Simulation summary

compound, method, shortest Ti–Si bond length between adsorbate and surface [Å], d_min(Ti_ads-Ti_surf) [Å], shortest O–Si bond length between adsorbate and surface [Å], largest C-C bond length inside the adsorbate [Å], longest Ti-O bond length in the adsorbate [Å], longest C-O bond length in the adsorbate [Å]
Ti(CH3CH(CH3)O)4 adsorbed on Si-terminated C54-TiSi2(111), rev-vdW-DF2, 2.87, 2.97, 1.74, 1.53, 2.15, 1.47